According to r2SCAN on r2SCAN+rVV10 geometries, a surface Ru atom (bonded to 9 Ru, and to O and C of the adsorbate; level with the adsorbate-free surface's top heavy atom) beside reacted RuCpEt(CO)2 (split into C8H10ORu (on Ru) and CO (on Ru)) on adsorbate-free Ru(0001) (adsorbate coverage of 0.99 per nm²) (remark: other products may be lower) has a Bader charge of Ru (ground state) of 0.13 e and a Bader charge of Ru (with the core hole, counting its charge) of -0.16 e.